First-principles data

compound  symmetry  system  method  remark  E − E(Amm2) [meV/atom]
rhombohedral BaO3Ti  -  -  WC  doubtful: it includes the strain energy of another functional's geometry  -0.61
orthorhombic perovskite KNbO3  -  starting from the Pm structure  WC  -  0.00
PbZrO3  Pnma  -  MACE-MPA-0 (machine-learned potential)  doubtful  0.66
Sr2ZrSnO6  I4/m  -  MACE-MPA-0 (machine-learned potential)  -  -55.09
O3SrZr  P4mm  -  r²SCAN+rVV10  doubtful: it includes the strain energy of another functional's geometry  -0.09
LaNaO6Zr2  Fm-3m  -  r2SCAN  -  98.58
BaO6SrZr2  Cmmm  -  PBE  -  -1.34
Pb2HfTiO6  R3m  -  rSCAN  doubtful: it includes the strain energy of another functional's geometry  -1.67
Pb2ZrTiO6  P4mm  -  rSCAN  doubtful: it includes the strain energy of another functional's geometry  -7.17